First-principles data

When Mn2FeAl3 (P-3m1) is calculated with PBEsol, the incompressibility is 164 GPa.
We ran r²SCAN with spin-orbit coupling in second variation on hexagonal Laves phase HfFe2 and found that its μ_orb of the most magnetic atom (r2SCAN) is 0.039 μB.
We ran r2SCAN on Co2PdGa2 (#71) and found that its magnetic moment is 0.64 μ_B/atom.
We ran r2SCAN on Mg2ZrCr (#11) and found that its formation enthalpy is 0.09 eV per atom.
When MgBeTe2 (#33) is calculated with r2SCAN, the magnetic moment is 0.00 μ_B/atom.
When Sr4O2(SO4)S (#2) is calculated with r2SCAN, the atomic volume is 17.3 Å³/atom.
We ran r²SCAN+rVV10 on VSI (C2/m) and found that its formation enthalpy is -0.98 eV per atom.
When MnTaO4 (#109) is calculated with r²SCAN+U, the formation enthalpy is -2.70 eV per atom.